{"formula": "clean ruthenium (0001) surface", "case": "reaction Hf(MeCp)2Me2 → C14H19Hf* + H* (by C-H scission; Hf(MeCp)2Me2 = dimethylbis(methylcyclopentadienyl)hafnium) at a full inhibitor layer of aniline (bound by aniline → C6H6N* + ½ H2; 1.9 per nm²), in-plane cell area 1.57 nm², pressure of the gas 10 Pa", "xc": "transition-state theory on rev-vdW-DF2//r2SCAN+rVV10", "remark": "not checked against measurements; with estimated vibrations", "Arrhenius activation energy for reaction from the adsorbed state (250 °C) [eV]": 0.10, "log10 of the forward rate constant from the adsorbed state (s⁻¹) at 250 °C": 10.3, "base-10 logarithm of the reverse rate coefficient in s⁻¹ at 250 °C": 6.6, "log10 of the fraction of impinging molecules that react at 250 °C": -1.2}
{"formula": "H–Si(110) (every top-layer Si singly H-terminated)", "case": "reaction Si-H* + MoOCl4 → Si-Cl* + MoHOCl3, in-plane cell area 1.25 nm², pressure of the gas 10 Pa", "xc": "transition-state theory on HSE06-D3(BJ)//r2SCAN+rVV10", "remark": "r2SCAN+rVV10 missed its lab check on sticking probabilities; an electron probably moves on adsorption; its electronic state is in doubt; the path was followed in a higher electronic state; with estimated vibrations", "log10 of the net rate per site in s⁻¹ at 150 °C, ignoring competing reactions": -7.7, "log10 of the net rate per site in s⁻¹ at 250 °C, ignoring competing reactions": -6.3, "log10 of the net rate per site in s⁻¹ at 350 °C, ignoring competing reactions": -5.4, "log10 of the net rate per site in s⁻¹ at 450 °C, ignoring competing reactions": -4.7}
{"formula": "TiN(100) (clean surface)", "case": "bis(acetylacetonato)dicarbonylruthenium adsorbed on a full inhibitor layer of aniline (bound by aniline → C6H6N* + ½ H2; 4.5 per nm²), less one molecule per cell,, surface cell area 1.78 nm²", "xc": "optB88-vdW//r2SCAN+rVV10", "remark": "not checked against measurements", "adsorption energy of the intact molecule, negative when bound [eV]": -1.05}
{"formula": "bare W(110)", "case": "reaction C4H11O3Si* + H2 → Si(nBu)(OH)3 + H* at a full inhibitor layer of butyltrihydroxysilane (bound by Si(nBu)(OH)3 → SiC4H11O3* + ½ H2; 5.4 per nm²), 1.48 nm² cell, gas at 10 Pa", "xc": "transition-state theory on rev-vdW-DF2//r2SCAN+rVV10", "remark": "r2SCAN+rVV10 missed its lab check on layers' densities and losses; may be too slow, as its settled product isn't used", "Arrhenius activation energy for desorption of the gaseous product at 250 °C [eV]": 1.03, "log10 of the desorption rate constant of the gaseous product in s⁻¹ at 250 °C": 12.5}
{"formula": "clean copper (111) surface", "case": "bis(ethylcyclopentadienyl)ruthenium adsorbed on a full inhibitor layer of thiophene (bound by thiophene → C4H3S* + ½ H2; 4.7 per nm²), less one molecule per cell,, surface cell area 1.48 nm²", "xc": "r2SCAN+rVV10", "shortest Ru–H distance between the molecule and an inhibitor (Ru in the molecule, H in the inhibitor) [Å]": 2.95, "h(Ru) of the precursor above the uppermost heavy atom of the unperturbed layer [Å]": 2.4, "total Bader charge of the adsorbed molecule [e]": 0.00}
{"formula": "amorphous HfO₂ with 6.7 OH/nm²", "case": "reaction Hf(NMe2)4 → HfC8H24N4(H)* (in which the surface's O-H bond parts, with what it took from the surface in brackets; Hf(NMe2)4 = tetrakis(dimethylamido)hafnium) at a full inhibitor layer of 1-hexyne (bound by BuCCH + OH* → C6H9* + H2O; 5.0 per nm²), less one molecule per cell,, surface cell area 1.19 nm²", "xc": "HSE06-D3(BJ)//r2SCAN+rVV10", "remark": "not checked against measurements; one patch of a glass that a learned potential made", "reaction energy from the separated reactants to the adsorbed products [eV]": -0.75}
{"formula": "bare amorphous Al2O3", "case": "bis(ethylcyclopentadienyl)ruthenium adsorbed on a full inhibitor layer of aniline (bound by aniline → C6H6N* + H*; 2.7 per nm²), 1.11 nm² cell", "xc": "HSE06-D3(BJ)//r2SCAN+rVV10", "remark": "not checked against measurements; one patch of a glass that a learned potential made", "adsorption energy of the intact molecule, negative when bound [eV]": -1.45}
{"formula": "amorphous MoO3 with 4.1 OH per nm² (a model of molybdenum's native oxide)", "case": "reaction O-H* + Ru(EtCp)2 → O-Ru(EtCp)* + EtCpH (Ru(EtCp)2 = bis(ethylcyclopentadienyl)ruthenium) at a full inhibitor layer of aniline (bound by aniline + OH* → C6H6N* + H2O; 2.7 per nm²), less one molecule per cell,, 1.46 nm² cell", "xc": "HSE06-D3(BJ)//r2SCAN+rVV10", "remark": "not checked against measurements; one patch of a glass that a learned potential made", "reaction energy to the fully separated products, referenced to the separated reactants [eV]": 1.48}
{"formula": "α-cristobalite SiO₂(101) surface with a single-silanol density of 4.9 nm⁻²", "case": "reaction O-H* + HfCl4 → O-HfCl3* + HCl at a full inhibitor layer of (dimethylamino)trimethylsilane (bound by SiMe3(NMe2) + H* → SiC3H9* + C2H7N; 2.5 per nm²), less one molecule per cell,, surface cell area 1.63 nm²", "xc": "r2SCAN+rVV10", "remark": "not checked against measurements", "reaction energy to the fully separated products, referenced to the separated reactants [eV]": -0.16}
{"formula": "distorted bare cubic TaN(100) surface", "case": "HfCl4 adsorbed on a full inhibitor layer of butylphosphonic acid (bound by BuPO3H2 → PC4H10O3* + ½ H2; 5.2 per nm²), surface cell area 1.54 nm²", "xc": "transition-state theory on optB88-vdW//r2SCAN+rVV10", "remark": "not checked against measurements; includes a change in the slab's buckling; the ideal slab's distortion is peculiar to this cell; with estimated vibrations", "Arrhenius parameter Ea of molecular desorption at 250 °C [eV]": 0.50, "log10 of the rate coefficient for molecular desorption in s⁻¹ at 150 °C": 10.5, "log10 of the rate coefficient for molecular desorption in s⁻¹ at 250 °C": 11.6, "log10 of the rate coefficient for molecular desorption in s⁻¹ at 350 °C": 12.4}
{"formula": "clean platinum (111) surface", "case": "tricarbonyl(trimethylenemethane)ruthenium adsorbed on a full inhibitor layer of pyridine (bound by pyridine → C5H4N* + ½ H2; 4.2 per nm²), less one molecule per cell,, surface cell area 1.67 nm²", "xc": "r2SCAN+rVV10", "remark": "not checked against measurements; it binds more strongly between the inhibitors", "adsorption energy of the intact molecule, negative when bound [eV]": -0.61}
{"formula": "Ru(0001) surface covered by disordered RuO₂ with 3.8 OH/nm² (Ru native-oxide model)", "case": "reaction O-[C4H12NSi]* + Ru(EtCp)2 → O-Ru(EtCp)* + [C4H12NSi]EtCp (Ru(EtCp)2 = bis(ethylcyclopentadienyl)ruthenium) at a full inhibitor layer of bis(dimethylamino)dimethylsilane (bound by SiMe2(NMe2)2 + H* → SiC4H12N* + C2H7N; 1.9 per nm²), surface cell area 1.57 nm²", "xc": "rev-vdW-DF2//r2SCAN+rVV10", "remark": "not checked against measurements; from a constrained structure, not a true saddle; its electronic state is in doubt; one patch of a glass that a learned potential made", "ETS relative to the separated reactants [eV]": 4.68, "Ea from the adsorbed state [eV]": 5.36}